Computed values

crystal & symmetry & case & theory & result \\
\hline
hexagonal Sc-Au-In compound ScAuIn & P$\bar{6}$2m, No. 189 & - & HSE12 & electronic DOS in a window of about ±0.4 eV centered on the Fermi energy 0.222 states/eV per atom \\
monoclinic ReWMo$_{3}$S$_{9}$Te & Cm, No. 8 & - & rVV10 & electronic DOS in a window of about ±0.4 eV centered on the Fermi energy 0.470 states/eV per atom; spin polarization ratio near the Fermi energy 5.37 %; maximum local spin moment 0.296 μ_B; ΔH$_{mix}$ relative to Mo$_{4}$ReS$_{9}$Te (Cm) and W$_{4}$ReS$_{9}$Te (Cm) -4.048 meV per atom \\
trigonal Ti$_{2}$CN & P3m1, No. 156 & - & BEEF-vdW & electronic DOS in a window of about ±0.4 eV centered on the Fermi energy 0.325 states/eV per atom \\
Zr2NiAl8 & P4/mmm & neutral Zr vacancy, 33-atom cell & LDA & electronic DOS in a window of about ±0.4 eV centered on the Fermi energy 0.351 states/eV per atom \\